Os-rich antiphase domain boundary on (2 1 0), displacement 1/2[1 -1 1], in CsCl-type OsAl by r2SCAN → largest void radius, taken to atomic centers with no atomic radius subtracted 1.75 Å
amorphous Si3N4 with 4.3 F and 4.3 NH per nm², reaction BuSH → SBu* + H* (by S-H scission, opening one of the surface's Si-N bonds; BuSH = butanethiol), 1.16 nm² cell, gas at 10 Pa by transition-state theory on optB88-vdW//r²SCAN+rVV10 (remark: r2SCAN+rVV10 missed its lab check on sticking probabilities; its edge-sharing tetrahedra may be unusually reactive; one patch of a glass that a learned potential made; the product can fall back, so it assumes a further step that takes 1 s; the slab has a lower form) → log10 of the site-normalised net rate (s⁻¹) at 150 °C, parallel reactions not considered -6.0, log10 of the site-normalised net rate (s⁻¹) at 250 °C, parallel reactions not considered -7.4, log10 of the site-normalised net rate (s⁻¹) at 350 °C, parallel reactions not considered -8.4, log10 of the site-normalised net rate (s⁻¹) at 450 °C, parallel reactions not considered -9.0
isolated slab with 4 metal-atom layers built from bulk Fm-3m HfO2 in the (111) orientation, bare, held to its symmetry by r²SCAN+rVV10 (remark: not checked against measurements; keeps its phase only while its symmetry is held) → tensile surface stress along the 7.13 Å in-plane lattice vector (compression negative) 6.19 N/m, in-plane surface stress normal to the 7.13 Å lattice vector (positive = tensile) 6.18 N/m, surface shear stress magnitude along the 7.13 Å cell vector 0.01 N/m
wurtzite BeO [P63mc], Ge on Be's site, charge +2, no free-carrier scattering, 1e20 defects/cm³, averaged over directions by PBEsol (partly with r²SCAN force constants) + T-matrix and Boltzmann transport (remark: the same calculation in r2SCAN missed its lab check on dopants that give free carriers; the defect's scattering is probably a little low) → κ_ph at T = 200 K 206 W/(m·K), κ_ph at T = 400 K 130 W/(m·K), κ_ph at T = 600 K 94.6 W/(m·K)
zinc-blende gallium phosphide, Mg on the Ga site, charge -1, no free-carrier scattering, 1e20 defects/cm³ by HSE06 (partly with r²SCAN force constants) + T-matrix and Boltzmann transport (remark: the same calculation in r2SCAN missed its lab check on dopants that give free carriers; the defect's scattering is probably a little low) → κ_lat at room temperature with the defect modeled as a pure force-constant perturbation 61.8 W/(m·K)
GaN(0001) with 0.75 ML NH2 and 0.25 ML NH3 on the top-layer Ga atoms, band of the antisymmetric deformation of NH3 bonded to Ga (mixed with the scissor of NH2 bonded to Ga; 6 modes per cell), 1.0 nm² cell by r²SCAN+rVV10 (remark: not checked against measurements; the slab has an unscreened polarization field) → absolute IR intensity A per cell (E-field perpendicular to the surface) 8.0 km/mol
N_O in amorphous In-Ga-Zn-O (In:Ga:Zn = 1:3:2), at an O site originally bonded to Ga at 1.86 Å, Ga at 1.89 Å, In at 2.19 Å by HSE06 (remark: a learned potential made the glass; not checked against measurements, and a related check on crystals missed; one site in one model; includes a lasting rearrangement of the glass) → (-1/+1) level relative to the valence band maximum 1.55 eV
an isolated pair of neutral Cs and Re atoms, lowest electronic state found, relative to the separate atoms by scalar-relativistic Hartree-Fock (remark: not checked against measurements; lacks spin-orbit coupling, which matters here) → interaction energy at a separation of 1.2 Å 148.0 eV, interaction energy at a separation of 1.3 Å 99.87 eV, interaction energy at a separation of 1.4 Å 67.91 eV, interaction energy at a separation of 1.5 Å 46.69 eV, interaction energy at a separation of 1.6 Å 32.45 eV, interaction energy at a separation of 1.8 Å 16.26 eV
gas-phase dissociative ionization e⁻ + IrCp(CNMe) → IrCp⁺ + CNMe + 2 e⁻, CNMe: methyl isocyanide by ωB97M-V//ωB97X-D3(BJ) (remark: not checked against measurements; a ground state's spin is unsure) → 0 K thermochemical limit for the reaction 9.18 eV
clean Si(001)-(2×1) surface, reaction C2H4(g) → C2H4* (addition to dangling bonds; one C atom bonds to each site) at neighbouring atoms of two dimers in one row (bare Ge and bare Ge), 2.36 nm² cell by r²SCAN+rVV10 (remark: a state with two lone dangling bonds may have a lower, spin-polarized form) → ZPE correction to the reaction energy, separated reactants → product 0.10 eV
gaseous dicobalt octacarbonyl (Co2(CO)8), O atom (bonded to C; O-C 1.16 Å; one of 2 alike), isolated molecule by r²SCAN on r²SCAN+rVV10 geometries → ground-state QTAIM charge of O -1.14 e, final-state partial charge on O from Bader analysis, including the charge of the core hole -0.69 e
Si(001) with an overlayer of Si4O5N2, model's 4 Si atoms bonded to two O and two Si in the Si in a stack by PBEsol on HSE06 geometries (remark: atoms' shifts narrowly missed their lab check; one small model of the interface; the frozen core made Si's shifts 12% too large in test molecules) → mean Si 2p chemical shift (initial state) from the average binding energy in the bulk-like Si region 1.16 eV, minimum Si 2p binding-energy shift in the initial-state approximation, referenced to the mean line inside the silicon 0.82 eV, upper end of the range of initial-state Si 2p BE shifts from the mean line inside the Si 1.40 eV
substitutional As on one Al site 4.0 Å below the Al-terminated Al3Ta(110) surface by RPBE on rescaled rev-vdW-DF2 geometries (remark: the same calculation in rev-vdW-DF2 missed its lab check on pure metals) → substitution energy of As for Al (As referenced to gas-phase AsH3 minus 3/2 H2, Al to solid Al) 0.63 eV
4H-SiC [P63mc], F on C's site, 4H polytype, hexagonal (h) C site, charge -1, F relaxed off the site by HSE06 (partly with r²SCAN force constants) + T-matrix (remark: not checked against measurements; the defect's scattering is probably a little low; a weak resonance can come from the cell's size; from a small supercell, whose images affect the defect strongly) → frequency of resonant phonon scattering 4.7 THz
oxygen vacancy in amorphous gallium–zinc oxide (Ga:Zn atomic ratio 1:1), mean over samples by DD-PBE0 + transition-state theory with r²SCAN prefactors (remark: a learned potential made the glass; not checked against measurements) → base-10 logarithm of the defect diffusivity in cm²/s at 100 °C, Fermi energy at the conduction band edge, with trapping at charge 0 -41.4, base-10 logarithm of the defect diffusivity in cm²/s at 200 °C, Fermi energy at the conduction band edge, with trapping at charge 0 -32.8, base-10 logarithm of the defect diffusivity in cm²/s at 300 °C, Fermi energy at the conduction band edge, with trapping at charge 0 -27.1, base-10 logarithm of the defect diffusivity in cm²/s at 400 °C, Fermi energy at the conduction band edge, with trapping at charge 0 -23.1
a-InGaZnO (In:Ga:Zn = 4:2:3), Zn atom (bonded to 4 O; 3.12 Å from the defect) at an O vacancy (charge 0; the missing O was bonded to 1 In, 1 Ga and 1 Zn; nearest metals Ga at 1.6 Å, Zn at 1.7 Å, In at 2.3 Å, In at 3.0 Å and Zn at 3.1 Å) by r2SCAN (remark: not checked against measurements; a learned potential made the glass; with the core hole its sign may differ) → Zn 1s XPS binding energy shift (initial-state approximation) referenced to the mean of all Zn sites in the defect-free film 0.06 eV, initial-state Zn 1s core-level shift (CLS) from the same atom's binding energy in the pristine structure 0.02 eV